Simulation summary

formula; case; method; remark; G_rel of the 3rd TS (Si-N bond-breaking step, T = 25 °C, zero at isolated reactants) [kJ mol⁻¹]
Si–N bond cleavage by aqueous NH₂O⁻ in the silicon nitride cluster model Si(NH₂)₃-NHSiH₃; 3 additional explicit water molecules, 1 M etchant, associative mechanism; LC-ωPBE-D3(BJ)/SMD//B3LYP-D4; "this method missed its lab check; in ωB97M-V/SMD it lies below a neighboring minimum, so is no barrier from that side"; 56.6